Computed values

- Rb₂NaAlAs₂ (Ibam): r2SCAN+rVV10 calculated band gap 1.56 eV
- MgHfMoO₆ (P4₂nm): r2SCAN (remark: has imaginary modes) high-frequency relative permittivity 5.37, n 2.32, birefringence δ 0.070, sub-bandgap reflectance 0.158, clamped-ion polarisability 14.6 Å³ per formula unit, ωLO,max 850 cm^-1